Crystal & Space group & System & Theory & Remark & Result \\
\hline
clean W(110) & - & tetrakis(dimethylamido)hafnium adsorbed on a full inhibitor layer of trichloro(propyl)silane (bound by Si(nPr)Cl3 → SiC3H7* + 3 Cl*; 1.3 per nm²), less one molecule per cell,, 1.48 nm² cell & transition-state theory on optB88-vdW//r²SCAN+rVV10 & not checked against measurements; the inhibitors move aside, over an unknown barrier; with estimated vibrations & Arrhenius activation energy of molecular desorption at 250 °C 3.43 eV; log10 k_des (k_des in s⁻¹) for desorption of the intact molecule at 150 °C -17.2; log10 k_des (k_des in s⁻¹) for desorption of the intact molecule at 250 °C -9.4; log10 k_des (k_des in s⁻¹) for desorption of the intact molecule at 350 °C -4.1 \\
amorphous HfO2 with 6.7 OH per nm² & - & reaction O-H* + HfI4 → O-HfI3* + HI at a full inhibitor layer of acetylacetone (enol) (bound by Hacac + OH* → C5H7O2* + H2O; 3.3 per nm²), less one molecule per cell,, 1.19 nm² cell & optB88-vdW//r²SCAN+rVV10 & not checked against measurements; an unconfirmed saddle; one patch of a glass that a learned potential made & ETS relative to the separated reactants -0.17 eV; activation energy Ea referenced to the adsorbed state 1.14 eV; ΔETS, inhibited minus uninhibited surface, each at its best site 1.81 eV \\
δ-Ni2Al3 & P-3m1 & r2SCAN structure & r²SCAN + Boltzmann transport with a constant relaxation time & this method missed its lab check on Hall coefficients for a constant mean free path & ordinary Hall effect (OHE) coefficient in a weak a-axis magnetic field at 295 K (negative for electrons) 2.98 ×10⁻¹⁰ m³/C; low-field ordinary RH (295 K, H ∥ c) 3.96 ×10⁻¹⁰ m³/C; low-field ordinary Hall constant at 295 K, averaged over field directions (positive if hole-like) 3.31 ×10⁻¹⁰ m³/C \\
otherwise H-terminated Ge(110) & - & band of the bend of GeH bonded to three Ge (2 modes per cell) at the reacting site before the step SiH3CH3(g) → SiH2CH3* + H* (at two bonded surface atoms (bare Ge and bare Ge)), 1.4 nm² cell & r²SCAN+rVV10 & not checked against measurements; this method's intensities are noisy on Si and Ge, and weak ones by twofold or more & IIR per cell (E ⊥ surface) 0.6 km/mol \\
gas-phase reaction ZrF4(NH2Me) → ZrF4 + MeNH2 & - & - & PBE0-D3(BJ) & - & Zr-N bond distance to the departing ligand in the reactant complex 2.437 angstrom; sum of Wiberg-Mayer bond orders to the leaving ligand 0.30; relaxed force constant (1/compliance constant) of the scissile bond 84 N/m; net charge on the dissociating ligand in the undissociated reactant from Bader analysis 0.09 e; bond snapping energy (electronic, unrelaxed fragments) 129 kJ/mol \\
unimolecular decomposition of the free TaH cation to H + Ta⁺ & - & - & ωB97M-V//ωB97X-D3(BJ) & not checked against measurements; includes a large, rough spin-orbit shift; an atom's spin-orbit lowering may be too small & 0 K dissociation energy 2.71 eV \\
the aqueous conversion of [ZrCl(OH)(H2O)6]²⁺ (dodecahedral, singlet) to [ZrCl(OH)(H2O)5]²⁺ (pentagonal bipyramidal, singlet) & - & balanced by liquid water & ωB97M-V/SMD//B3LYP-D4 with no outer waters & not checked against measurements & standard Gibbs energy change (ΔG°, 25 °C) -4.3 kJ/mol \\
gallium(III) antimonide & - & H_Sb, charge -2, H relaxed off the site, like an interstitial beside a vacancy, no free-carrier scattering, 1e20 defects/cm³ & HSE06 (partly with r²SCAN force constants) + T-matrix and Boltzmann transport & the same calculation in r2SCAN missed its lab check on dopants that give free carriers; the defect's scattering is probably a little low; from a small supercell, whose images affect the defect strongly; rough, as an atom is too loosely held to be harmonic & lattice thermal conductivity κL at 300 K including only the force-constant perturbation of the defect 8.75 W/(m·K) \\
first transition state in the aqueous cleavage of the B-O bond of B(OH)2-OSi(OH)3 (a cluster model of borosilicate glass) by HF with HCl & - & 3 further explicit waters, etchant at 1 mol/L, its parts already together, associative path; at this point: B-F forms and H transfer & ωB97M-V/SMD//B3LYP-D4 & - & WBI(B–O_leaving) 0.88; q_IAO(central B) 0.95 e; leaving-oxygen IAO charge -0.88 e; Wiberg index of the developing B···F bond 0.30 \\
amorphous In-Ga oxide (In:Ga = 1:5) & - & O atom (bonded to 3 Ga at 1.85 to 1.92 Å), defect-free, quenched sample 1 & r²SCAN with semicore states & such values missed their lab check; a learned potential made the glass & ¹⁷O NMR quadrupolar coupling parameter C_Q 4.65 MHz \\
amorphous InGaZnO4 & - & O atom (bonded to 1 In, 1 Ga and 2 Zn; 3.12 Å from the defect) at interstitial H (charge -1; as a hydroxyl; nearest metals Zn at 2.4 Å, Zn at 2.4 Å, Zn at 2.4 Å, Zn at 2.9 Å and Zn at 3.0 Å) & DFT-r2SCAN & such values missed their lab check; a learned potential made the glass; metals trap two of the electrons, and in HSE06 such forms are almost never as stable as charge +1; includes a lasting rearrangement of the glass & ¹⁷O NMR quadrupolar coupling parameter C_Q -3.72 MHz; electric-field-gradient (EFG) asymmetry η 0.78 \\
amorphous Al₂O₃ surface with an OH density of 7.2 nm⁻² & - & MoF6 adsorbed on a full inhibitor layer of acetic acid (bound by AcOH + OH* → C2H3O2* + H2O; 5.4 per nm²), less one molecule per cell,, 1.11 nm² cell, gas at 10 Pa & transition-state theory on rev-vdW-DF2//r²SCAN+rVV10 & not checked against measurements; one patch of a glass that a learned potential made; the reference layer relaxed to a lower form; the slab has a lower form; with estimated vibrations & log10 of the equilibrium site occupancy (fraction of sites) by the intact molecule at 400 °C, neglecting reactions -9.5 \\
gallium mononitride & - & Hᵢ-Al_Ga complex, charge +1, Cs symmetry, local vibrational mode: the 3rd highest of 6, in a phonon gap & PBEsol at r²SCAN's lattice & its lab check passed, but had no case like this & ν_harm 497 cm-1 \\
a Ga dangling bond (backed by three N) with added Cl near the interface of SiO2 on the polar faces of GaN & - & 0.7 Å into the GaN from interface 1, the Ga face, (0001), of GaN against SiO2 & HISS & one site in one model; a metastable level in HSE06; a lower structure may be missing; the passivant also bonds to other atoms; the same calculation in HSE06 missed its lab check & (+1/0) charge transition level above the VBM of GaN 0.33 eV \\
magnesium monoxide & - & C_O, charge +3, spin 1/2, about Cs symmetry & r²SCAN on HSE06 geometries & this charge is never the stable one & total spin population on the C atoms 0.62 electrons; total spin population on the Mg atoms 0.10 electrons; total spin population on the O atoms 0.28 electrons \\
Pt segregated to the coincidence interface between Cu(111) and Ru(0001) & - & one solute atom per 0.72 nm², matched at 13:12 surface cells, rotated by 16.1°, Ru strained by -2.7% and -2.7% & DFT-r2SCAN & this method missed its lab check; an idealized interface, with no sites tried inside the Ru; the conductor would break within itself first & Rice-Wang change in cleavage work per impurity atom (negative when embrittling), impurity left on the Cu side of the cleaved interface -0.21 eV; segregation-induced change in ideal work of fracture per unit area, solute ending up on the Cu fracture surface -0.05 J m⁻² \\